First-principles data

PBE run on KYTi2O6 [P4/mmm], at 6 GPa (remark: doubtful) finished: effective mass of electrons = 0.57 m_e